pristine α-Al$_{2}$O$_{3}$(0001), ordered monolayer of the carboxylic acid C9H18O2 (R-COOH → RCOO* + H*, R = octyl, H* on a surface anion), 3.41 × 10¹⁴ molecules/cm², 2 per cell
functional: r2SCAN+rVV10 on rev-vdW-DF2 geometries
remark: not checked against measurements
per-molecule reaction energy ΔE$_{r}$ (from the uncoated surface and gaseous reactant, ΔE$_{r}$ < 0 favorable): -2.94 eV

bare Cu(111) substrate, ordered monolayer of the phosphonic acid C12H11O3P (R-PO(OH)2 → RPO3H* + ½ H2, R = biphenyl-4-yl), 5.21 × 10¹⁴ molecules/cm², 2 per cell
functional: r2SCAN+rVV10 on rev-vdW-DF2 geometries
remark: not checked against measurements
per-molecule reaction energy ΔE$_{r}$ (from the uncoated surface and gaseous reactant, ΔE$_{r}$ < 0 favorable): -1.61 eV
substrate workfunction (WF) before SAM deposition: 4.95 eV